DFT results

According to ωB97M(2) with measured sublimation enthalpies, the reaction Al(CH3)3(g) + 1/3 [CuCl]3(g) → Cu(s) + Al(CH3)2Cl(g) + CH3(g) (remark: the same calculation in ωB97M-V missed its lab check) has a ΔrH(298 K) of 0.65 eV.
According to DD-PBE0, the O-site N dopant in amorphous InGaZnO (In/Ga/Zn = 5/1/3) (on a fourfold-coordinated O site with Zn (1.91, 1.98 Å) and In (2.16, 2.23 Å) neighbors in the defect-free host) (remark: a learned potential made the glass; not checked against measurements, and a related check on crystals missed; one site in one model) has a (+/-) defect level below the bottom of the conduction band of 1.15 eV and a (+/-) defect level above the top of the valence band of 1.64 eV.
At the r2SCAN+rVV10 level, a Cl atom (bonded to Hf of the surface; accepting an H bond from O) of reacted SiMe3Cl (split into C3H9Si (on O) and Cl (on Hf)) on hydroxylated monoclinic HfO2(001) surface (7.6 bridging OH/nm²) (adsorbate coverage of 0.95 per nm²) (remark: other products may be lower) shows an adsorbate–surface Cl–Hf bond length of 2.55 Å, an accepted H-bond length (H···acceptor, O donor) of 2.45 Å and a height above the topmost non-hydrogen atom of the adsorbate-free surface of 1.3 Å.
At the optB88-vdW//PBE0-D3(BJ) level, the gas-phase reaction SiCl(CH3)3 → C2H6 + SiClCH3 (remark: not checked against measurements) shows a ΔH_298K of reaction of 229.9 kJ mol⁻¹.
According to r2SCAN+rVV10, the band of the antisymmetric deformation of CH3 bonded to N (the lower in wavenumber of 2 such; one mode per cell) at the reacting site after the step O-Hf(C5H5)(NMe2)2* → O-HfH(C5H5)(NMe2)* + MeN=CH2 (earlier: HfCp(NMe2)3 binds at O-H and loses NMe2 as HNMe2) on (101)-oriented alpha-cristobalite SiO2 with 4.9 Q3 Si-OH surface sites per nm² (simulation cell of 1.6 nm²) (remark: not checked against measurements; the product may have lower forms) has an infrared intensity I⊥ (per cell, field perpendicular to the surface plane) of 0.3 km/mol.
At the scalar-relativistic Hartree-Fock level, the Ne + Ta system (two neutral atoms in free space) (vs. Ecm, classical scattering on the repulsive part of V(r), lowest state found) (remark: not checked against measurements) shows a momentum-transfer cross section at 100 eV of 3.33 Å², a momentum-transfer cross section at 300 eV of 1.95 Å², a momentum-transfer cross section at 1000 eV of 1.02 Å² and a momentum-transfer cross section at 3000 eV of 0.509 Å².
At the PBEsol (partly with r2SCAN force constants) + T-matrix and Boltzmann transport level, Li at a substitutional site in Ge (germanium) (RTA at 300 K, 1×10²⁰ cm⁻³ defects in the -3 charge state, Li displaced on relaxation into an interstitial–vacancy-like pair, without phonon–carrier scattering) (remark: the same calculation in r2SCAN missed its lab check on dopants that give free carriers; rough, as its electronic state depends on the k-points; the host's gap nearly or wholly closes in this functional; rough, as a distortion around the defect is nearly unstable; the force constants are rough; sensitive to a small gap between the defect's levels) shows a frequency at which the cumulative κL reaches 50% of its total of 0.65 THz and a cutoff phonon mean free path for 50% accumulation of κ_lat of 1100 nm.
At the r2SCAN ΔSCF on r2SCAN+rVV10 geometries level, a Cl atom (in ClMoO2; bonded to Mo) of the adsorbed product of the step O-H* + MoO2Cl2 → O-MoO2Cl* + HCl on Si(100)-(2×1):H,OH with one of each on every dimer and all OH along the same edge of the row (adsorbate coverage of 0.85 per nm²) (remark: not checked against measurements; the product may have lower forms; less sure, as electrons probably drifted into a level that the hole pulls down) shows a Cl 2p3/2 XPS chemical shift referenced to the Cl atom bonded to Mo in the free MoO2Cl2 molecule of -2.53 eV and a core-hole screening part of the Cl 2p3/2 CLS relative to Cl bonded to Mo in an isolated MoO2Cl2 molecule of -1.48 eV.